Q: What does PET-MAD-S 1.6 (machine-learned potential) give for Cs4Cu3AgPo4 (I-42m) (remark: doubtful: the cell and its end members may not have kept one structure)?
A: The energy of mixing from CsAgPo and CsCuPo in the P4/nmm structure is 7.745 meV/atom.